First-principles data

compound & case & functional & remark & d(B–N) for the 3 closest N neighboring B or its starting site [Å] & B–N bond-stretching force constant k (3 closest N among the neighbours of B and of its original site) [eV/Å²] & boron–nitrogen separation for the 4th closest N in the combined coordination environment of B and its unrelaxed site [Å] & longitudinal spring constant between boron and its 4th nearest nitrogen atom among the neighbors of its relaxed and initial positions [eV/Å²] \\
\hline
wurtzite InN & B substituting for In, charge +1, 1 unpaired electron, B relaxed off the site & hybrid DFT (HSE06) & from a small supercell, whose images affect the defect strongly & 1.54 & 8.7 & 3.22 & -0.3 \\